| compound | symmetry | case | theory | calculated Eg [eV] | experiment |
|---|---|---|---|---|---|
| YScO3 | R3c | - | mBJ | 5.80 | YScO3 (phase not stated): band gap 5.8 eV (film, co-sputtered on Ge) |
| Au2CuSn3 | No. 12 | (001)-plane biaxial strain: +1.5% | LDA | 0.00 | - |